Computed values

Formula & Symmetry & System & Functional & Remark & Result & measured \\
\hline
GeInSe & R$\bar{3}$m & temperature: 300 & HSE06+D3 & - & lattice thermal conductivity along the most conductive direction at 300 K from the Boltzmann transport equation with HSE06 16.61 W/m·K; average isotopically pure lattice thermal conductivity at 300 K (BTE, HSE06) 12.57 W/m·K; four-phonon scattering rate normalized to the total rate for heat-carrying phonons at 300 K (BTE at the HSE06 level) 14.0 %; phonon mean free path at 50% cumulative lattice thermal conductivity at 300 K (BTE, HSE06) 89.1 nm; κ$_{lat}$ (a axis, 300 K, HSE06 BTE) 16.61 W/m·K; b-axis lattice thermal conductivity at 300 K (HSE06, phonon BTE) 16.61 W/m·K & - \\
Ba$_{3}$Hf$_{2}$O$_{7}$ & I4/mmm & temperature: 300 & HSE06 & - & lattice thermal conductivity along the most conductive direction at 300 K from the Boltzmann transport equation with HSE06 4.16 W/m·K; average isotopically pure lattice thermal conductivity at 300 K (BTE, HSE06) 3.52 W/m·K; four-phonon scattering rate normalized to the total rate for heat-carrying phonons at 300 K (BTE at the HSE06 level) 19.8 %; phonon mean free path at 50% cumulative lattice thermal conductivity at 300 K (BTE, HSE06) 9.5 nm; κ$_{lat}$ (a axis, 300 K, HSE06 BTE) 4.16 W/m·K; b-axis lattice thermal conductivity at 300 K (HSE06, phonon BTE) 4.16 W/m·K & - \\
monoclinic perovskite BiMnO$_{3}$ & C2/c & temperature: 300 & HSE06 & without scattering by spins & lattice thermal conductivity along the most conductive direction at 300 K from the Boltzmann transport equation with HSE06 2.97 W/m·K; average isotopically pure lattice thermal conductivity at 300 K (BTE, HSE06) 2.36 W/m·K; κ$_{lat}$ (a axis, 300 K, HSE06 BTE) 2.73 W/m·K; b-axis lattice thermal conductivity at 300 K (HSE06, phonon BTE) 2.00 W/m·K; lattice thermal conductivity along the c axis at 300 K (BTE, HSE06) 2.15 W/m·K & - \\
CdMg$_{2}$O$_{4}$Zn & I$\bar{4}$2m & - & HSE06 & - & lattice thermal conductivity along the most conductive direction at 300 K from the Boltzmann transport equation with HSE06 27.99 W/m·K & - \\
O$_{4}$Y$_{2}$ & C2/m & temperature: 300 & HSE06 & - & lattice thermal conductivity along the most conductive direction at 300 K from the Boltzmann transport equation with HSE06 17.86 W/m·K; average isotopically pure lattice thermal conductivity at 300 K (BTE, HSE06) 16.94 W/m·K; four-phonon scattering rate normalized to the total rate for heat-carrying phonons at 300 K (BTE at the HSE06 level) 3.3 %; phonon mean free path at 50% cumulative lattice thermal conductivity at 300 K (BTE, HSE06) 43.2 nm; κ$_{lat}$ (a axis, 300 K, HSE06 BTE) 17.56 W/m·K; b-axis lattice thermal conductivity at 300 K (HSE06, phonon BTE) 17.82 W/m·K & - \\
Ag$_{2}$CdSnTe$_{4}$ & I$\bar{4}$2m & - & HSE06 & - & lattice thermal conductivity along the most conductive direction at 300 K from the Boltzmann transport equation with HSE06 1.80 W/m·K; increase in lattice thermal conductivity on isotopic purification at 300 K (HSE06) 0.44 % & - \\
Ca$_{2}$O$_{3}$Sr & P$\bar{3}$m1 & - & HSE06 & - & lattice thermal conductivity along the most conductive direction at 300 K from the Boltzmann transport equation with HSE06 9.14 W/m·K; increase in lattice thermal conductivity on isotopic purification at 300 K (HSE06) 0.83 % & - \\
Be2Si2As3P & C2 & - & HSE06 & - & lattice thermal conductivity along the most conductive direction at 300 K from the Boltzmann transport equation with HSE06 102.13 W/m·K & - \\
NaO$_{2}$Tb & I4$_{1}$/amd & temperature: 300 & HSE06 & - & lattice thermal conductivity along the most conductive direction at 300 K from the Boltzmann transport equation with HSE06 6.81 W/m·K; average isotopically pure lattice thermal conductivity at 300 K (BTE, HSE06) 6.58 W/m·K; four-phonon scattering rate normalized to the total rate for heat-carrying phonons at 300 K (BTE at the HSE06 level) 21.4 %; phonon mean free path at 50% cumulative lattice thermal conductivity at 300 K (BTE, HSE06) 101.7 nm; κ$_{lat}$ (a axis, 300 K, HSE06 BTE) 6.81 W/m·K; b-axis lattice thermal conductivity at 300 K (HSE06, phonon BTE) 6.81 W/m·K & - \\
gasparite-(La) (AsLaO$_{4}$) & - & - & HSE06 & - & lattice thermal conductivity along the most conductive direction at 300 K from the Boltzmann transport equation with HSE06 2.78 W/m·K & - \\
orthorhombic CaTaO2N (calcium tantalum oxynitride) & No. 26 & - & HSE06 & - & lattice thermal conductivity along the most conductive direction at 300 K from the Boltzmann transport equation with HSE06 4.06 W/m·K & - \\
BeGeAs2 & I-42d & - & HSE06 & - & lattice thermal conductivity along the most conductive direction at 300 K from the Boltzmann transport equation with HSE06 50.98 W/m·K & - \\
chalcopyrite CuInSe2 & I-42d & temperature: 300 & HSE06 & - & lattice thermal conductivity along the most conductive direction at 300 K from the Boltzmann transport equation with HSE06 7.27 W/m·K; average isotopically pure lattice thermal conductivity at 300 K (BTE, HSE06) 6.89 W/m·K; four-phonon scattering rate normalized to the total rate for heat-carrying phonons at 300 K (BTE at the HSE06 level) 20.4 %; phonon mean free path at 50% cumulative lattice thermal conductivity at 300 K (BTE, HSE06) 295.1 nm; κ$_{lat}$ (a axis, 300 K, HSE06 BTE) 6.64 W/m·K; b-axis lattice thermal conductivity at 300 K (HSE06, phonon BTE) 6.64 W/m·K & thermal conductivity = 3.7 W/(m K) (298 K) \\
TmOI & P4/nmm & temperature: 300 & HSE06+D3 & - & lattice thermal conductivity along the most conductive direction at 300 K from the Boltzmann transport equation with HSE06 9.34 W/m·K; average isotopically pure lattice thermal conductivity at 300 K (BTE, HSE06) 6.54 W/m·K; four-phonon scattering rate normalized to the total rate for heat-carrying phonons at 300 K (BTE at the HSE06 level) 10.8 %; phonon mean free path at 50% cumulative lattice thermal conductivity at 300 K (BTE, HSE06) 14.5 nm; κ$_{lat}$ (a axis, 300 K, HSE06 BTE) 9.34 W/m·K; b-axis lattice thermal conductivity at 300 K (HSE06, phonon BTE) 9.34 W/m·K & - \\
clinoenstatite-type GeMgO$_{3}$ & - & - & HSE06 & - & lattice thermal conductivity along the most conductive direction at 300 K from the Boltzmann transport equation with HSE06 15.85 W/m·K & - \\
rutile-type F$_{2}$Mn & - & temperature: 300 & HSE06 & without scattering by spins & lattice thermal conductivity along the most conductive direction at 300 K from the Boltzmann transport equation with HSE06 9.50 W/m·K; average isotopically pure lattice thermal conductivity at 300 K (BTE, HSE06) 7.50 W/m·K; κ$_{lat}$ (a axis, 300 K, HSE06 BTE) 6.49 W/m·K; b-axis lattice thermal conductivity at 300 K (HSE06, phonon BTE) 6.49 W/m·K; lattice thermal conductivity along the c axis at 300 K (BTE, HSE06) 9.50 W/m·K & thermal conductivity = 7.7 W/(m K) (single crystal, along a, 300 K) \\